Computed values

Formula	Space group	Method	Electron effective mass [m_e]
C21H17ClFN3O2	P1	r2SCAN+rVV10	34.00
Ca2(CN2)Cl2	No. 12	DFT-r2SCAN	1.50